At the ωB97X-D3(BJ) level, gaseous SnH(vinyl)⁺ (doublet, rearranged, cation of: hydrido(vinyl)tin) shows a minimum interatomic separation between Sn and H of 2.914 Å and a minimum interatomic separation between Sn and C of 2.465 Å.
According to RPBE on rescaled rev-vdW-DF2 geometries, substitutional Ga at the Al site 2.5 Å below the Al/Sc-terminated Al₃Sc(111) surface (remark: the same calculation in rev-vdW-DF2 missed its lab check on pure metals) has a substitutional incorporation energy (Ga source: gaseous GaH₃ minus 3/2 H₂, Al sink: crystalline Al) of -1.26 eV and an E_seg (vs. equivalent site 4.9 Å deep, negative when this site is preferred) of -0.02 eV.
At the HSE06 on r²SCAN geometries level, a Zn atom (neighbours O at 1.84, 1.92 and 1.93 Å; nearest metal Ga at 3.06 Å; 2.03 Å from the defect) at an O vacancy (charge +1; the missing O was bonded to 1 In, 1 Ga and 1 Zn; nearest metals Ga at 1.9 Å, Zn at 2.0 Å, In at 2.9 Å, Ga at 3.1 Å and Ga at 3.2 Å) in amorphous oxide with a metal composition of In:Ga:Zn = 1:2:1 (remark: not checked against measurements; a learned potential made the glass; the isotropic part lacks core polarization; this form is never the stable one in HSE06) shows an A_iso(⁶⁷Zn) of 44.2 MHz, a ⁶⁷Zn hyperfine coupling Axx (smallest-magnitude principal value) of 37.4 MHz, a zinc-67 principal hyperfine parameter A of intermediate magnitude of 39.4 MHz and a principal value of A(⁶⁷Zn) with the largest magnitude of 55.7 MHz.
At the r²SCAN level, an In atom (bonded to 6 O; to 5 O without the defect; 3.58 Å from the defect) at interstitial H (charge -1; as a hydroxyl; nearest metals Ga at 2.3 Å, Ga at 2.5 Å, In at 2.7 Å, Ga at 2.9 Å and In at 3.1 Å) in amorphous In-Ga mixed oxide with a molar In-to-Ga ratio of 1:2 (remark: such values missed their lab check, which had only other elements; a learned potential made the glass; metals trap two of the electrons, and in HSE06 such forms are almost never as stable as charge +1) shows an indium-115 quadrupolar coupling C_Q of -282 MHz and an EFG asymmetry parameter η of 0.74.
At the PBEsol on r²SCAN+rVV10 geometries level, a Pca2_1 ZrO₂ (011) slab in vacuum (8 cation layers) (polar axis [001], 38 Å² surface cell with 1 × (N substituted for O on the P+ surface, H⁺ adsorbed on the P− surface)) (remark: not checked against measurements) shows an E_surf (mean of both faces, relative to the crystal and free NH3 and H2O at 0 K) of 1.7 J/m^2, a relative energy (references: monoclinic P21/c bulk, free NH₃ and free H₂O, 0 K) of 542.5 meV per cation and a total energy of the corresponding bulk phase relative to the bulk m-phase (P21/c) of 52.3 meV per cation.
According to r²SCAN+rVV10, wurtzite ZnO doped with La (12.5% of cation sites), charge-compensated by cation vacancies (6.25% of cation sites) (zero stress, one Zn₃₉La₆O₄₈ special quasirandom structure (SQS)) (remark: the cell is held, and may deform if free) has an effective polar phonon frequency normal to the c axis of 287 cm-1 and an effective polar phonon frequency (∥ c) of 308 cm-1.
At the r²SCAN+rVV10 level, acetylacetone (enol) adsorbed on Si(100)-(2×1), with one F on each dimer atom (coverage 0.85 per nm², intact) shows a minimum nonbonded O(ads)···Si(surf) distance of 3.19 Å, a largest change in O-H bond length on adsorption of -0.017 Å, a largest change in C-O bond length on adsorption of 0.015 Å and a largest change in C-H bond length on adsorption of -0.010 Å.
According to LAK on r²SCAN geometries, an O atom (bonded to 3 In at 2.05 to 2.22 Å) in amorphous oxide with a metal composition of In:Ga:Zn = 4:1:1 (sample 2, generated by quenching, no defect introduced) (remark: such values missed their lab check; a learned potential made the glass) has a C_Q (e²qQ/h) of ¹⁷O of 5.22 MHz.
According to r²SCAN, an unsupported 0.84-nm-thick nanosheet with (001) faces, made of orthorhombic NiSi (nickel monosilicide) [#62] (12 atomic layers thick, terminated on each side by Si 0.59 Å above the next Ni plane before relaxation, ordered top-side O adsorption at 5.9×10¹⁴ atoms/cm², [010] transport at 300 K, resolved by projection onto atom-centered spheres) has a layer-resolved ballistic conductance fraction (layer 12 from the top, Si plane) of 7.4 %.
At the rev-vdW-DF2 level, graphene-supported Pd_6 cluster (unreacted adsorbed state) (remark: the same calculation in r2SCAN+rVV10 missed its lab check) shows an energy of the heaped or upright form less the flat-lying form of -1.82 eV.
At the ωB97M-V/SMD//B3LYP-D4 level, the transition state in the aqueous cleavage of the Sn-O bond of Sn(OH)2F-OSn(OH)3 (a cluster model of SnO2) by water (3 further explicit waters, in pure water, hydrolysis; at this point: Sn-O breaks) shows a Wiberg index of the scissile Sn–O bond to the leaving group of 0.05, an IAO charge on the central Sn atom of 2.02 e and an IAO partial charge of the leaving oxygen atom of -0.90 e.
According to transition-state theory on r²SCAN+rVV10, the reaction Mo(CO)5* + H2 → Mo(CO)4(H2)* + CO on amorphous MoO3 with 4.1 OH per nm² (a model of molybdenum's native oxide), carrying the product of Mo(CO)6 → Mo(CO)5* + CO (at a gas pressure of 10 Pa, in a 1.46 nm² simulation cell) (remark: not checked against measurements; from a constrained structure, not a true saddle; one patch of a glass that a learned potential made; the precursor's own reaction is doubtful; with estimated vibrations) has a log10 of the first-order pre-exponential factor for reaction of the adsorbed species in s⁻¹ at 250 °C of 12.3 and a log10 of the rate constant from the adsorbed state in s⁻¹ at 250 °C of -1.6.
At the rev-vdW-DF2 level, Si₂H₆ on O-precovered Mo(110) (half monolayer, threefold hollows, 2×1 periodicity) (molecular adsorbate, areal density 0.89 nm⁻²) (remark: not checked against measurements; partly dissociated, with a bond stretched by over 18%) shows an E_slab+ads − E_slab − E_ads,free of -1.64 eV.
According to PBEsol ΔSCF on r²SCAN+rVV10 geometries, a Br atom (bonded to Al) of intact adsorbed AlBr3 on α-cristobalite SiO2(101) with 4.9 single silanols per nm² (coverage 0.61 per nm²) (remark: not checked against measurements) has a Br 3d5/2 BE shift (reference: Br attached to Al in AlBr₃ vapor) of -1.53 eV.
According to a mean-field microkinetic model on r²SCAN+rVV10//rev-vdW-DF2 (worse than guessing on published processes), thermal ALD of Ru on Ru(0001) from Ru(CO)5, then HI, then H2 (doses: 10 Pa for 2 s then 100 Pa for 10 s then 100 Pa for 10 s, with 5 s purges) (remark: this model missed its lab check; the model has no sink for the precursor's carbon, so any that stays limits growth; no sign that the precursor is stable) has a maximum deposition temperature within the ALD window, scanned from 50 to 400 °C of 75 °C.
According to r²SCAN-D4//PBE0-D3(BJ), the gas-phase reaction YCl2(OH) → YCl2 + OH (remark: not checked against measurements) has a bond dissociation enthalpy at 298 K of 529.5 kJ/mol.